Simulation summary

Crystal  Symmetry  Case  Theory  Remark  Result
α-cristobalite SiO2(101) at 4.9 single silanols nm⁻² after addition of HF (2.5 nm⁻²)  -  one impact of a neutral 50 eV Ar atom, normally incident, aimed 1.30 Å from O at depth 1.1 Å and 0.26 Å from Si at depth 2.1 Å, substrate temperature 0 K, depths relative to the highest substrate atom, negative above it  r²SCAN molecular dynamics  one trajectory, not a mean  projectile nearest-neighbour distance after 0.8 fs 3.35 Å; projectile nearest-neighbour distance after 5 fs 2.93 Å; projectile nearest-neighbour distance after 9.2 fs 2.61 Å; projectile nearest-neighbour distance after 13.4 fs 2.45 Å; projectile nearest-neighbour distance after 17.6 fs 2.37 Å; projectile nearest-neighbour distance after 21.8 fs 1.89 Å
bare Ir(111) surface  -  band of the skeletal bend at CH bonded to two C and Pt (mixed with the skeletal bend at C bonded to three C; the lower in wavenumber of 2 such; 2 modes per cell) at the reacting site after the step Pt(MeCp)Me3 → Pt(MeCp)Me2* + Me*, cell covering 1.0 square nanometres  GGA-PBEsol  not checked against measurements; other bonds also changed, which the equation doesn't show; the product may have lower forms  IR band intensity per simulation cell (electric field along the surface normal) 1.3 km/mol
Ga2O3 in the amorphous state  -  O atom (bonded to 3 Ga at 1.83 to 2.09 Å), defect-free, melt-quenched sample 8  LAK on r²SCAN geometries  such values missed their lab check; a learned potential made the glass  ¹⁷O quadrupolar coupling constant C_Q 5.61 MHz
clean (10-10) surface of AlN  -  reaction CBr4(g) → CBr3* + Br* (dissociative adsorption; CBr3 goes to the Al atom and Br to the N atom) at two bonded surface atoms (bare Al and bare N), calculated in a cell of 1.23 square nanometers  r²SCAN+rVV10  a much lower form of the product may exist  C–Al interatomic distance for the new bond in the product structure 2.06 Å; Br–N interatomic distance for the new bond in the product structure 1.95 Å
alpha-Al2O3  R-3c  Au on Al's site, net spin 2 μB at charge 0 and 1 μB at charge -1  DD-r²SCAN  such values missed their lab check  vertical optical emission energy, conduction band to defect, charge 0 before capture 3.96 eV; vertical defect-to-conduction-band transition energy, initial charge -1 6.96 eV; vertical emission energy for radiative capture of a hole by the defect in charge state -1 3.19 eV; vertical absorption energy for exciting a valence band electron to the defect at charge 0 6.19 eV
Al_S defect in a free-standing 1T-HfS2 monolayer  -  -  rev-vdW-DF2  such values missed their lab check  trap level Et − Ev (2+/+) 0.62 eV; trap depth Ec − Et (2+/+) 0.60 eV; vacuum-aligned ε(+2/+1) -5.90 eV
Ru  P63/mmc  cleavage through a sheet of Co on Ru sites in the (0001) plane, 5.26 Co per nm² or 1 per 3 primitive cells of the plane, neutral cell, cut between atomic planes 2.13 Å apart  r²SCAN+rVV10 on r²SCAN geometries  the same calculation in r2SCAN missed its lab check  E_seg per Co atom (bulk → relaxed cleavage surface, negative values weaken cohesion) -0.46 eV; relative change in relaxed cleavage energy compared with the pristine crystal -6.0 %
Hf-site In near the a-HfO2/a-InGa3Zn2O8 interface  -  at a depth of 1.4 Å in amorphous HfO2 from interface 2, 6-fold coordinated by O  HSE  one site in one model; involves a charge at which the stack's own anions bond to each other; not converged with the cell's size; this method missed its lab check  E(+1/-1) − EV, with EV of amorphous InGa3Zn2O8 1.18 eV; EC − Et (+1/-1, a-InGa3Zn2O8) 1.68 eV; E(+1/-1) − EV, with EV of amorphous HfO2 1.11 eV; EC − Et (+1/-1, a-HfO2) 4.45 eV
baddeleyite-type HfO2  -  Ba_Hf-Ti_Hf complex, charge -2, atom: Ti with 6 O at 1.76 to 2.16 Å, part of the defect  r²SCAN ΔSCF  such values missed their lab check, which had only other elements  Ti 2p core-level binding energy shift relative to substitutional Ti on the Hf site in charge state 0 -0.81 eV; initial-state term of ΔEB(Ti 2p) (reference: Ti on the Hf site, defect charge 0) -1.07 eV; Ti 2p XPS shift due to final-state effects (referenced to titanium substituting for hafnium in the 0 charge state) 0.26 eV
reaction of GeH2(OH)2 with H2O to form GeH(OH)3 and H2 in the gas phase  -  -  ωB97X-D3(BJ)  -  entropy of reaction at 298 K and 1 bar -16.8 J/(mol K); zero-point energy difference (products minus reactants) -14.9 kJ mol⁻¹
reaction Al(hfac)I2* → Al(hfac)I* + I* on Al/Cu-terminated η2-CuAl(001) (axes b < c < a)  -  hfac: hexafluoroacetylacetonate  rev-vdW-DF2  this method puts whole depositions too far uphill  ΔEr (each adsorbed species calculated separately) -0.85 eV
amorphous indium zinc oxide with an atomic In:Zn ratio of 1:3  -  H atom (of a hydroxyl; nearest O at 0.978 and 1.75 Å; its O has Zn at 1.99 Å (which has 4 O), In at 2.22 Å (4 O), Zn at 2.42 Å (5 O)) at interstitial H (charge -1; as a hydroxyl; nearest metals Zn at 2.5 Å, In at 2.5 Å, Zn at 2.6 Å, In at 2.7 Å and Zn at 2.7 Å)  LAK on r²SCAN geometries  such values missed their lab check, which had only other elements; a learned potential made the glass; it may ionize in a larger cell; metals trap two of the electrons, and in HSE06 such forms are almost never as stable as charge +1  C_Q (e²qQ/h) of ²H 0.246 MHz; asymmetry parameter η of the electric field gradient tensor 0.03
Ta4N5  #87  point defect Re_Ta, chemical-potential range limited by precipitation of the pure elements or by vacancies forming spontaneously, without other compounds as competing phases  RPBE on r²SCAN geometries  not checked against measurements  Re impurity formation energy in the Ta-rich limit, referenced to bulk Re 3.29 eV; Re impurity formation energy in the N-rich limit, referenced to bulk Re 1.52 eV
amorphous InGaZnO4 with 6.9 OH/nm²  -  band of the Hf-O stretch of O bonded to Hf and two Zn (mixed with the Zn-O stretch of O bonded to Hf and two Zn; skeletal bend at Zn bonded to four O; one mode per cell) at the reacting site after the step O-HfCl3* + H2O → O-HfCl2(OH)* + HCl (earlier: HfCl4 binds at O-H and loses Cl as HCl), cell covering 1.2 square nanometres  rev-vdW-DF2  one small patch, and a learned potential made the glass; other bonds also changed, which the equation doesn't show; the product may have lower forms  ⟨d⟩ of the stretching bonds 1.969 Å
amorphous indium gallium zinc oxide with an atomic ratio of In:Ga:Zn = 5:1:6  -  Zn atom (bonded to 4 O; 3.77 Å from the defect) at an O vacancy holding one H (charge -1; as H on metal; the missing O was bonded to 2 In and 1 Ga; nearest metals Ga at 1.6 Å, In at 1.7 Å, In at 2.4 Å, Zn at 3.3 Å and Zn at 3.7 Å)  r²SCAN  such values missed their lab check; a learned potential made the glass; it may ionize in a larger cell; metals trap two of the electrons, and in HSE06 such forms are almost never as stable as charge +1  ⁶⁷Zn C_Q 20.8 MHz; asymmetry parameter η of the electric field gradient tensor 0.46
monoclinic ZrO2  #14  La_Zr-H_i complex, charge +1, spin 1/2, about C1 symmetry, nucleus: O with 2 Zr at 2.06 to 2.13 Å, 1 O at 2.10 Å and 1 La at 2.35 Å, with the most spin  r²SCAN on HSE06 geometries  a lower, rearranged state exists; in a test radical the isotropic part was over 25% off the all-electron value  isotropic ¹⁷O HFCC -79.4 MHz; anisotropic ¹⁷O hyperfine coupling constant b (A∥ = a + 2b) -76.7 MHz